According to DFT (PBE), a (100) film of VO2 (about 9 Å thick, with S for the outermost O) has a work function of 5.91 eV. As measured, bulk CrB (orthorhombic, Bf type, Cmcm) has a band gap of 0 eV (metallic, no gap). According to DFT (PBEsol), a (001)-oriented orthorhombic chromium monoboride surface (film thickness 4.4 Å) (remark: doubtful) has a computed band gap of 0.00 eV. At the SCAN level, a neutral vacant S site (Va_S) (site 2 of 2) in orthorhombic lithium thiogallate (32-atom supercell, referenced to the pure elements) (remark: doubtful: it includes the strain energy of another functional's geometry) shows a formation energy of 3.07 eV. According to DFT (PBEsol), a (001)-oriented surface of YNbO4 (yttrium niobate) [P2/c, No. 13] (film thickness 10.5 Å) has an electron affinity of 3.72 eV.